When interstitial V in NbSi2 (space group P6222) is calculated with r2SCAN, the Bader charge of V is 0.16 e, the magnetic moment of V is 0 μB, the relaxation volume is 19.5 Å³, the shortest V-Si distance is 2.19 Å and the shortest V-Nb distance is 2.55 Å.
We ran rev-vdW-DF2 on the reaction HfCp2N* → HfCpN* + (Cp)* on Hf/N-terminated HfN(100) (remark: this method missed its lab check; an adsorbate's ring lies on the surface, and has nearly left its metal) and found that its activation barrier from the adsorbed reactant is 0.37 eV.
When Ga on In's site beside a vacancy of Se in free-standing monolayer InSe is calculated with HSE06 (remark: a charge is only barely stable), the most stable charge with Fermi level in mid gap is 0.00 e, the highest stable charge is 2 e and the lowest stable charge is -1 e.
We ran ωB97M-V//ωB97X-D3(BJ) on the gas-phase dissociation SbMe2(NEt2)⁺ → SbMe(NEt2) + CH3⁺ (remark: not checked against measurements) and found that its dissociation energy at 0 K is 5.08 eV.
When the reaction of H3PO4 with Ti(OH)3–OTi(OH)3 (model compound for TiO2) that cleaves the Ti–O linkage in aqueous solution (+1 explicit H₂O, etchant 1 mol/L, metal coordinates the incoming group first) is calculated with PBE0-D3(BJ)/SMD//B3LYP-D4 (remark: this method missed its lab check; the change with temperature is unreliable; rough, as its top isn't a saddle; B3LYP-D4 and ωB97M-V disagree, so the saddle may be misplaced; the metal has fewer neighbors than in many solids, so may react far more easily than its film; the metal may hold too few waters; ωB97M-V's barriers on metals are below measured ones; forms with a further bridge, which can be much lower, were left out), the log10 of the Eyring rate per bond in s⁻¹ (80 °C, 1 mol/L of etchant) is 5.5 and the log10 of the Eyring rate per bond in s⁻¹ (160 °C, 1 mol/L of etchant) is 6.7.
We ran r²SCAN+rVV10 with HSE06 band edges on interstitial Li in stibnite Sb2S3 (space group Pnma) (with the pure elements as reservoirs) (remark: a lower state may be missing; not checked against measurements) and found that its formation energy with Fermi level in mid gap is -1.81 eV and its most stable charge with Fermi level in mid gap is 1 e.
We ran r²SCAN+rVV10 on the removal of one surface atom as MgF2(g) on fluorinated MgO(111), with 13.1 bridging F per nm², after adsorbing 6.6 HF per nm² (0.92 nm² cell) (remark: not checked against measurements; a rebuilt layer, which a real surface needn't reach; an upper bound) and found that its removal energy (at the easiest site found, with any ligands taken from the surface) is 4.79 eV.
We ran r2SCAN on P_Si at the coincidence interface of B20 CoSi(001) with O-terminated α-quartz SiO2(0001) (substitutional solute on the Si sublattice at 1.7 Å from the interfacial plane, 1.54 nm² per solute, 8:7 supercell matching, rotation 0°, in-plane strain in SiO2 of 2.9% and 1.8%) (remark: not checked against measurements; an idealized interface, with no sites tried inside the SiO2; the partner has distorted; r2SCAN probably overstates its magnetism; the host has moments that may be an artifact; the interface was relaxed in a higher electronic state) and found that its segregation energy from a substitutional site in bulk CoSi (negative if bound) is -0.54 eV.
We ran HSE06-D3(BJ)//r²SCAN+rVV10 on the reaction Co* + NMe3(g) → Co(NMe3)* at the added Co atom (originally bonded to 4 Cl) on CoCl2(10-14) with one added CoCl2 unit (1.49 nm² cell) (remark: not checked against measurements) and found that its reaction energy of the ligand's uptake is -2.01 eV.
When Si on Ga's site next to Ti on Ga's site in β-Ga2O3 (space group C2/m) (charge +1, spin 1/2, on the Ga site with 4 O at a mean 1.84 Å and the Ga site with 6 O at a mean 2.00 Å, about Cs symmetry, nucleus: Ti with 6 O at 1.96 to 2.14 Å, part of the defect and with the most spin) is calculated with HSE06 (remark: transition-metal guests' couplings missed their lab check; the orbital term is left out, and may be large), the axial ⁴⁷Ti hyperfine coupling b (A∥ = a + 2b) is 17.4 MHz.
We ran RPBE on r²SCAN geometries on Ir on Ru's site in RuTi (space group Pm-3m) (remark: not checked against measurements) and found that its solution energy (against bulk Ir and bulk Ru) is -0.40 eV.
We ran LC-ωPBE-D3(BJ)/SMD//B3LYP-D4 on the transformation of SiH(CH3)2(OSiH3) + H3PO4 into P(O)(OH)2(OSiH(CH3)2) + SiH3(OH) with H2O as the solvent (1 molar in pure water, molecules treated as undissociated, explicit solvent omitted) (remark: checked against only a few measurements) and found that its Gibbs energy of reaction at 25 °C is 1.7 kJ/mol.